r²SCAN predicts that Hf₂Rh₆B (Fm3̄m, No. 225) has a R(450 nm) of 51 %, a R(550 nm) of 48 %, a R(633 nm) of 49 % and a R(650 nm) of 50 %.
r²SCAN gives CuZn₂Ga₆ (R3, No. 146) a R(450 nm) of 85 %, a R(550 nm) of 86 %, a R(633 nm) of 86 % and a R(650 nm) of 87 %.
r²SCAN gives BaIn₂Ge₂ (I4/mmm, No. 139) a R(450 nm) of 52 %, a R(550 nm) of 52 %, a R(633 nm) of 52 % and a R(650 nm) of 51 %.
r²SCAN predicts that NiRh₅Se₈ (F4̄3m, No. 216) has a R(450 nm) of 46 %, a R(550 nm) of 50 %, a R(633 nm) of 48 % and a R(650 nm) of 48 %.
r²SCAN gives La₃Mg₃Ni₂ (C2/m, No. 12) a R(450 nm) of 51 %, a R(550 nm) of 57 %, a R(633 nm) of 56 % and a R(650 nm) of 56 %.
r²SCAN predicts that MoMnIrSi (F-43m) has a R(450 nm) of 53 %, a R(550 nm) of 57 %, a R(633 nm) of 52 % and a R(650 nm) of 52 %.
r²SCAN predicts that Ni₃Zn₂Al (P3̄m1, No. 164) has a R(450 nm) of 41 %, a R(550 nm) of 53 %, a R(633 nm) of 56 % and a R(650 nm) of 57 %.
r²SCAN predicts that LaNiPdP₂ (P4/nmm, No. 129) has a R(450 nm) of 42 %, a R(550 nm) of 43 %, a R(633 nm) of 48 % and a R(650 nm) of 47 %.